DFT results

NiAgCu in I4mm, at 3 GPa
functional: DFT-r2SCAN
lattice parameter along the a axis: 2.717 Å
c-axis lattice parameter: 10.39 Å
ρ: 9.966 g cm⁻³
⟨d_NN⟩: 2.501 Å

rhombohedral CuGaO2 in R-3m, in the unit cell of CuAlO2
functional: WC
remark: doubtful
direction-averaged hole mass m_h (harmonic mean): 0.828 m₀

tetragonal Y2Sc5GaN8 in P4/mmm
functional: RPBE
theoretical bandgap: 0.2 eV

rhombohedral CdZnSSe in R3m, (0001)-plane biaxial strain: +1%
functional: DFT-PBEsol
remark: without LO-TO splitting
highest phonon wavenumber at q = 0 (without LO–TO splitting): 273 cm⁻¹

cubic K2SnCl6 in Fm-3m
functional: DFT-r2SCAN
electron effective mass: 0.48 m₀

CsAlBrF2 in Imm2, on the lattice of CsTlBrF2
functional: DFT-PBE
⟨d_NN⟩: 2.271 Å
average of the 4 shortest interatomic distances from the Al site: 2.306 Å

tetragonal BaSrTi2O6 in P4/mmm
functional: revPBE
electron effective mass: 0.61 m₀

WMoS3Te in P3m1
functional: DFT-PBEsol
remark: doubtful: it includes the strain energy of another functional's geometry
formation enthalpy: -0.7 eV atom⁻¹